First-principles data

Calculations on F-43m InAs containing 5.6×10²⁰ cm⁻³ of Y_In defects (3.12% of In sites) (neutral dopant repeated periodically, cell clamped at the dopant-free r2SCAN+rVV10 lattice, SO coupling ignored) with LAK on r2SCAN geometries (remark: not checked against measurements) yield a dopant scattering potential for electrons (rms matrix element times cell volume, between states 0.90 Å⁻¹ apart and 1.27 eV from the band edge) of 110 eV Å³.
Calculations on C-substituted cubic BN (F-43m) ([C] = 1.3×10²¹ cm⁻³, 1.56% of B sites) (neutral dopant in a 3m configuration, repeated periodically, cell clamped at the dopant-free r2SCAN lattice, SO coupling ignored) with HSE06 on r2SCAN geometries (remark: not checked against measurements) yield a dopant scattering potential for electrons (rms matrix element times cell volume, between states 1.74 Å⁻¹ apart and 0.00 eV from the band edge) of 67 eV Å³.
With TASK on r2SCAN geometries, we obtain for GaN (P63mc) at a doping level of 1.2×10²¹ cm⁻³ (2.78% substitution of N by Cl) (periodic charge-neutral doping, pristine r2SCAN lattice constants, SOC not included) (remark: not checked against measurements) a dopant scattering potential for electrons (rms matrix element times cell volume, between states 0.61 Å⁻¹ apart and 1.21 eV from the band edge) of 110 eV Å³.
Calculations on W-substituted cubic SrTiO3 (Pm-3m) ([W] = 1.0×10²¹ cm⁻³, 6.25% of Ti sites) (periodic charge-neutral doping, pristine r2SCAN lattice constants, SOC not included) with LAK on r2SCAN geometries (remark: not checked against measurements) yield a dopant scattering potential for electrons (rms matrix element times cell volume, between states 0.80 Å⁻¹ apart and 0.09 eV from the band edge) of 85 eV Å³.